YAG (yttrium aluminium garnet), lanthanum atom occupying an aluminum lattice site, site 16a, first coordination shell 6 × O, average site–O distance 1.92 Å by DD-RSH-CAM (remark: this charge state isn't settled) -> minimum La–O interatomic distance in charge state -1 2.29 Å, magnitude of the La displacement from its lattice site for defect charge -1 0.09 Å, minimum La–O interatomic distance in charge state -2 2.31 Å, magnitude of the La displacement from its lattice site for defect charge -2 0.00 Å
ferroelectric LiNbO3 (R3c), La on Nb's site by DFT-r2SCAN -> minimum La–O interatomic distance in charge state +4 2.23 Å, magnitude of the La displacement from its lattice site for defect charge +4 0.43 Å, minimum La–O interatomic distance in charge state +2 2.23 Å, magnitude of the La displacement from its lattice site for defect charge +2 0.26 Å, minimum La–O interatomic distance in charge state -2 2.23 Å, magnitude of the La displacement from its lattice site for defect charge -2 0.19 Å
cubic scandium sesquioxide, lanthanum atom occupying a scandium lattice site, site 8a, first coordination shell 6 × O, average site–O distance 2.12 Å by DFT-r2SCAN -> minimum La–O interatomic distance in charge state +1 2.32 Å, magnitude of the La displacement from its lattice site for defect charge +1 0.09 Å
ZrO2 (P42/nmc), La on Zr's site by DFT-HSE06 (remark: this charge state isn't settled) -> minimum La–O interatomic distance in charge state +1 2.31 Å, magnitude of the La displacement from its lattice site for defect charge +1 0.08 Å, minimum La–O interatomic distance in charge state -1 2.33 Å, magnitude of the La displacement from its lattice site for defect charge -1 0.00 Å
HfZrO4 (Cmmm), La on Zr's site by DFT-r2SCAN -> minimum La–O interatomic distance in charge state 0 2.27 Å, magnitude of the La displacement from its lattice site for defect charge 0 0.35 Å
IGZO (ZnInGaO4) (R3m, no. 160), lanthanum atom occupying an indium lattice site by DFT-HSE06 (remark: this charge state isn't settled) -> minimum La–O interatomic distance in charge state 0 2.37 Å, magnitude of the La displacement from its lattice site for defect charge 0 0.01 Å